Crystal, Symmetry, Theory, Mixing enthalpy with respect to R3 InGa3O6 and R3 InAl3O6 [meV atom⁻¹]
InAl2GaO6 (indium aluminum gallium oxide), #146, DFT (PBE), 0.762